We ran r²SCAN on the Ni$_5$PrB$_2$(110) surface (space group P4/mmm, #123) (remark: on the Ni side of (110), C next to Ni, H to Ni and Pr) and found that its energy of CH4's fragments side by side in r2SCAN is -0.52 eV.